Computed values

Formula & Symmetry & Functional & Remark & Result \\
\hline
Zn4Sb2O9 & P-3c1 & DFT-r2SCAN & - & elastic shear modulus 62 GPa; elastic modulus (E) 165 GPa \\
Fd-3m CoCr2O4(111) on Fm-3m Li2O(111) & - & r2SCAN+rVV10 with HSE06 band edges & - & valence band offset ΔE_v (positive if lower in Li₂O) 0.454 eV; conduction band offset ΔE_c (positive if lower in Li₂O) -2.36 eV \\
Co (110) [Fm3̄m]/Si₂CN₄ (100) [Aea2] Schottky contact & - & r2SCAN+rVV10 with HSE06 band edges & this method failed a lab check: a barrier's change between two metals on one substrate & n-type barrier height 2.93 eV; p-type barrier height 2.84 eV \\
B₄C & Cm, monoclinic & DFT-r2SCAN & - & electronic contribution to the dielectric constant from r2SCAN 6.78 \\